Calculated properties

[r²SCAN+D3(BJ)-ATM] Pt₅Rh₄ (I4/mmm), (110) surface, slab thickness = 11.6 Å: work function = 5.5 eV
[GGA-PBEsol] Mg₃Si₂, (100) surface slab, approx. thickness 8 Å, In instead of the outermost Mg: D(E) averaged from about 0.2 eV below to about 0.2 eV above E_F = 0.346 states/eV per atom
[LDA] MoZrHf, (100) surface slab, approx. thickness 8 Å, Sc instead of the outermost Zr: D(E) averaged from about 0.2 eV below to about 0.2 eV above E_F = 1.324 states/eV per atom
[TM] HfZr2TiN4 (I-4m2): D(E) averaged from about 0.4 eV below to about 0.4 eV above E_F = 0.398 states/eV per atom